Computed values

HISS predicts that Ca2CoPt3 (space group R-3m) (remark: not the ground state; without LO-TO splitting) has a top optical phonon of 255 cm⁻¹.